- c-In<sub>2</sub>O<sub>3</sub>, complex formed by a substitutional nitrogen impurity at the oxygen site and a substitutional magnesium impurity at the indium site (N<sub>O</sub>–Mg<sub>In</sub>), charge +1, spin 1/2, on the In site with 6 O at a mean 2.19 Å, about C1 symmetry, nucleus: In with 5 O at 2.08 to 2.20 Å, 3.06 Å from the atom with the most spin: r²SCAN on HSE06 geometries indium-115 quadrupole coupling constant eQV_zz/h -111 MHz, integrated spin magnetization in the atom's Voronoi volume 0.002 electrons
- SiO<sub>2</sub>/GaN(1-100) stack, Ga atom (bonded to 2 O at 1.78 to 2.12 Å and 2 N at 1.93 to 1.94 Å; 2.1 Å from the defect's centre; 0.6 Å into the GaN from the interface) at an N vacancy (charge +1; 0.6 Å into the GaN from the interface) in a stack: HSE06 ΔSCF (remark: atoms' shifts narrowly missed their lab check; one small model of the interface; atoms move off their sites) Ga 2p core-level shift relative to the mean binding energy inside defect-free GaN 1.24 eV